DFT results

beta-Si3N4 (P63/m), P on Si's site next to interstitial H, net spin 0 μB at charge +2 and 1 μB at charge +1, in a metastable form at charge +1
functional: HSE
remark: one charge is never the lowest (negative U); the pair isn't bound at some charges; from an extrapolated curve; such barriers missed their lab check, and real ones can be far lower
classical capture barrier from the configuration-coordinate curves (electron capture at charge +2): 0.11 eV
Marcus capture barrier (electron capture at charge +2): 0.00 eV
Marcus capture barrier (hole capture at charge +1): 1.19 eV

substitutional Cl at the O site in a-InGaZnO with In:Ga:Zn = 3:2:1, Fermi level at the conduction band minimum, against ½Cl2 and ½O2
functional: HISS
remark: a learned potential made the glass; not checked against measurements
standard deviation over sites of the formation energy (charge +1): 0.71 eV